Calculated properties

an extra Ir atom in amorphous SrTiO3 (Fermi level at mid-gap) was studied in DD-PBE0 on r2SCAN geometries (remark: not checked against measurements; a learned potential made the glass), where its charge state with the lowest formation energy equals 1 e.